ωB97M-V//ωB97X-D3(BJ) run on the gas-phase dissociation 1-C4H8⁺ → CH3CHCHCH2⁺ + H, parent molecule: 1-butene (remark: not checked against measurements) finished: 0 K dissociation energy = 1.57 eV
ωB97M-V//ωB97X-D3(BJ) run on reaction NiBr(NH2)⁺(g) → NiBr⁺(g) + NH2(g) (remark: not checked against measurements; a ground state's spin is unsure; spin-contaminated) finished: 0 K dissociation energy = 2.57 eV
ωB97M-V//ωB97X-D3(BJ) run on the gas-phase dissociation SbEt3⁺ → SbEt2⁺ + C2H5 (remark: not checked against measurements) finished: 0 K dissociation energy = 2.05 eV
ωB97M-V//ωB97X-D3(BJ) run on the gas-phase dissociation SF5Cl⁻ → SF4Cl + F⁻ (remark: not checked against measurements) finished: 0 K dissociation energy = 3.24 eV
ωB97M-V//ωB97X-D3(BJ) run on gas-phase dissociation CoCp(C2H4)2⁻ → CoCp(C2H4)⁻ + C2H4 (remark: not checked against measurements; the double hybrid and the other functionals disagree; spin-contaminated) finished: 0 K dissociation energy = 0.36 eV
ωB97M-V//ωB97X-D3(BJ) run on gas-phase dissociation ReO(NMe2)⁻ → ReO⁻ + NMe2 (remark: not checked against measurements) finished: 0 K dissociation energy = 3.51 eV
ωB97M-V//ωB97X-D3(BJ) run on gas-phase dissociation MnCpF⁻ → MnF + Cp⁻ (remark: not checked against measurements; a ground state's spin is unsure; the ion may have a lower form) finished: 0 K dissociation energy = 1.72 eV
ωB97M-V//ωB97X-D3(BJ) run on MoF2Cl2 + F⁺ dissociation channel of isolated MoF3Cl2⁺ (remark: not checked against measurements) finished: 0 K dissociation energy = 11.27 eV
ωB97M-V//ωB97X-D3(BJ) run on the gas-phase dissociation TiCl3(NEtMe)⁺ → TiCl3⁺ + NEtMe (remark: not checked against measurements; the ion is at best metastable) finished: 0 K dissociation energy = 3.42 eV
ωB97M-V//ωB97X-D3(BJ) run on neutral loss of Br from rearranged gaseous NiHBr⁺ yielding the fragment ion NiH⁺ (remark: not checked against measurements) finished: 0 K dissociation energy = 3.17 eV
ωB97M-V//ωB97X-D3(BJ) run on gas-phase dissociation MgCl(OEt)⁺ → Mg(OEt) + Cl⁺ (remark: not checked against measurements) finished: 0 K dissociation energy = 8.63 eV
ωB97M-V//ωB97X-D3(BJ) run on WCl + O⁺ dissociation channel of isolated WOCl⁺ (remark: not checked against measurements) finished: 0 K dissociation energy = 12.71 eV
ωB97M-V//ωB97X-D3(BJ) run on gas-phase reaction TaH2Cl3⁻ → TaH2Cl2⁻ + Cl (remark: not checked against measurements) finished: 0 K dissociation energy = 4.58 eV
ωB97M-V//ωB97X-D3(BJ) run on gas-phase dissociation Zn(OH)(Me-amd)⁻ → Zn(OH)⁻ + Me-amd, Me-amd: N,N'-dimethylacetamidinato (remark: not checked against measurements; the ion is at best metastable; a dipole-bound anion wouldn't show in this basis) finished: 0 K dissociation energy = 1.79 eV
ωB97M-V//ωB97X-D3(BJ) run on gas-phase dissociation guan⁻ → (CH3)2CHNCNCH(CH3)2 + NMe2⁻, parent molecule: the neutral radical of the N,N'-diisopropyl-2-dimethylamidoguanidinato ligand (remark: not checked against measurements) finished: 0 K dissociation energy = 2.33 eV
ωB97M-V//ωB97X-D3(BJ) run on the gas-phase dissociation AlMe(CF3)⁺ (rearranged) → AlMe + CF3⁺ (remark: not checked against measurements) finished: 0 K dissociation energy = 5.00 eV
ωB97M-V//ωB97X-D3(BJ) run on gas-phase dissociation ZnEt2⁺ → ZnEt + C2H5⁺ (remark: not checked against measurements) finished: 0 K dissociation energy = 2.61 eV
ωB97M-V//ωB97X-D3(BJ) run on gas-phase dissociation CF3CF2CHF2⁺ → n-C3F7⁺ + H, parent molecule: 1,1,1,2,2,3,3-heptafluoropropane (remark: not checked against measurements) finished: 0 K dissociation energy = 1.65 eV
ωB97M-V//ωB97X-D3(BJ) run on the gas-phase dissociation TeHBr⁺ → TeH⁺ + Br (remark: not checked against measurements) finished: 0 K dissociation energy = 2.24 eV
ωB97M-V//ωB97X-D3(BJ) run on gas-phase dissociation RhMeF⁺ → RhMe + F⁺ (remark: not checked against measurements; a ground state's spin is unsure) finished: 0 K dissociation energy = 12.37 eV
ωB97M-V//ωB97X-D3(BJ) run on gas-phase fragmentation of precursor ion [As(CF3)]⁻ to product ion [CF3]⁻ by neutral loss of As (remark: not checked against measurements) finished: 0 K dissociation energy = 2.34 eV
ωB97M-V//ωB97X-D3(BJ) run on gas-phase dissociation Ge(OH)(OiPr)⁺ → Ge(OiPr)⁺ + OH (remark: not checked against measurements) finished: 0 K dissociation energy = 1.59 eV
ωB97M-V//ωB97X-D3(BJ) run on gas-phase dissociation TaMeCl⁺ → TaMe + Cl⁺ (remark: not checked against measurements) finished: 0 K dissociation energy = 10.70 eV
ωB97M-V//ωB97X-D3(BJ) run on gas-phase dissociation InMe(AsH3)⁻ → In(AsH3)⁻ + CH3 (remark: not checked against measurements; more diffuse functions might bind the anion more) finished: 0 K dissociation energy = 2.08 eV
ωB97M-V//ωB97X-D3(BJ) run on gas-phase dissociation SiMe2Cl⁻ → SiMeCl + CH3⁻ (remark: not checked against measurements) finished: 0 K dissociation energy = 3.82 eV
ωB97M-V//ωB97X-D3(BJ) run on the gas-phase dissociation GeCl2(NH2)⁺ → GeCl(NH2)⁺ + Cl (remark: not checked against measurements) finished: 0 K dissociation energy = 3.73 eV
ωB97M-V//ωB97X-D3(BJ) run on the gas-phase dissociation CHF2⁻ → CHF + F⁻ (remark: not checked against measurements) finished: 0 K dissociation energy = 2.21 eV
ωB97M-V//ωB97X-D3(BJ) run on the gas-phase dissociation SiF3(Me-amd)⁻ → SiF2(Me-amd) + F⁻, Me-amd: N,N'-dimethylacetamidinato (remark: not checked against measurements; the ion is at best metastable; a dipole-bound anion wouldn't show in this basis) finished: 0 K dissociation energy = 3.55 eV
ωB97M-V//ωB97X-D3(BJ) run on the gas-phase dissociation MnI(CO)2⁺ → MnI(CO) + CO⁺ (remark: not checked against measurements) finished: 0 K dissociation energy = 7.94 eV
ωB97M-V//ωB97X-D3(BJ) run on gas-phase dissociation V(NMe2)2⁻ → V(NMe2)⁻ + NMe2 (remark: not checked against measurements; a ground state's spin is unsure) finished: 0 K dissociation energy = 2.82 eV
ωB97M-V//ωB97X-D3(BJ) run on gas-phase dissociation AlH3(thf)⁻ (in loosely held pieces) → AlH2(thf) + H⁻, thf: tetrahydrofuran (remark: not checked against measurements; the ion is at best metastable; a dipole-bound anion wouldn't show in this basis) finished: 0 K dissociation energy = 2.51 eV
ωB97M-V//ωB97X-D3(BJ) run on the gas-phase dissociation BFBr2⁺ → BBr2⁺ + F (remark: not checked against measurements) finished: 0 K dissociation energy = 3.42 eV